DFT results

[GGA-PBEsol] cesium copper selenide (CsCuSe) (Cmcm) (remark: doubtful): direction-averaged hole mass m_h (harmonic mean) = 0.493 m_e
[TASK] Cs6OTe2 (P-3m1) (remark: doubtful): direction-averaged hole mass m_h (harmonic mean) = 6.297 m_e
[GGA-PBEsol] LaSbO4 (C2/c) (remark: doubtful): direction-averaged hole mass m_h (harmonic mean) = 1.858 m_e
[GGA-PBEsol] BeZnCdS2Se (P2_1): direction-averaged hole mass m_h (harmonic mean) = 0.382 m_e, Voigt–Reuss–Hill shear modulus = 31.42 GPa, modulus of elasticity (Hill average) = 82.45 GPa, maximum zone-centre phonon frequency ω_max of the modelled cell = 550.5 cm^-1, ΔE_mix vs. Cmc21 Be2CdS2Se and Cmc21 Zn2CdS2Se = 2.365 meV per atom, Poisson's ratio (Voigt–Reuss–Hill average) = 0.312